vdW-DF3-opt1 run on Fe₂SnGe [P4/mmm] finished: bulk modulus = 181 GPa
BEEF-vdW run on NiPdZn₂As₂ [P4̄m2] finished: bulk modulus = 95 GPa
GGA-PBEsol run on CdZn2S3 [I-4m2] finished: bulk modulus = 72 GPa
HSE06 hybrid DFT run on BaRh2Zn3 [P6/mmm] finished: bulk modulus = 84 GPa
PET-OMAD-S (machine-learned potential) run on Na8SeS3 [Pm-3m] finished: bulk modulus = 29 GPa
GGA-PBEsol run on MoNb [Fd3̄m] finished: bulk modulus = 235 GPa
HSE06 hybrid DFT run on Sc3Rh2Zn [P4/mmm] finished: bulk modulus = 115 GPa
GGA-PBEsol run on Cu₂MgGeTe₄ [I4̄2m] finished: bulk modulus = 52 GPa
MACE-MPA-0 (machine-learned potential) run on MgBeAsH [P3m1] finished: bulk modulus = 65 GPa
PET-OMat-S (machine-learned potential) run on Mg3Au2Cu [Cmmm] finished: bulk modulus = 74 GPa
r2SCAN meta-GGA run on KLu₂FeO₆ [R3̄] finished: bulk modulus = 86 GPa
rev-vdW-DF2 run on AsSeI [P3m1] finished: bulk modulus = 27 GPa
GGA-PBEsol run on PtInSi [F4̄3m] finished: bulk modulus = 129 GPa
r2SCAN meta-GGA run on SnPb₃STe₃ [Pmm2] finished: bulk modulus = 33 GPa
GGA-PBEsol run on CaAg2S2 [I41/amd] finished: bulk modulus = 51 GPa
GGA-PBEsol run on MnPtCoNi₅ [P4/mmm] finished: bulk modulus = 214 GPa
PET-OMat-S (machine-learned potential) run on NbPt₂Ge₃ [Pm] finished: bulk modulus = 112 GPa
HSE06 hybrid DFT run on Y₃OsZn₂ [P4/mmm] finished: bulk modulus = 77 GPa
r²SCAN+D3(BJ) run on TaO2At [Cmcm] finished: bulk modulus = 63 GPa
GGA-PBEsol run on CdHg₃Bi₄As₄ [P3m1] finished: bulk modulus = 41 GPa
GGA-PBEsol run on ZnTa2O6 [C2/m] finished: bulk modulus = 124 GPa
GGA-PBEsol run on Ge₂SnS₄ [C2/m] finished: bulk modulus = 38 GPa
DFT-LDA run on Li3CuCl4 [R3m] finished: bulk modulus = 39 GPa
SevenNet-l3i5 (machine-learned potential) run on TiNbTaC₃ [Imm2] finished: bulk modulus = 299 GPa
GGA-PBEsol run on Li4BaBi2 [R-3m] finished: bulk modulus = 28 GPa
r2SCAN meta-GGA run on Pd₂AuIn₄ [C2/m] finished: bulk modulus = 89 GPa
MACE-MPA-0+D3(BJ) (machine-learned potential) run on BaCa2SeO6 [R-3] finished: bulk modulus = 94 GPa
HSE03 run on SrCaN₄ [C2] finished: bulk modulus = 59 GPa
GGA-PBEsol run on YGaAlN₃ [P6₃mc] finished: bulk modulus = 149 GPa
PET-MAD-S 1.6 (machine-learned potential) run on BaW₂Se₆ [C2/m] finished: bulk modulus = 46 GPa
GGA-PBEsol run on AgInZrTe₃ [P2₁/m] finished: bulk modulus = 33 GPa
GGA-PBEsol run on Ca2Ir2GaSi [P4mm] finished: bulk modulus = 76 GPa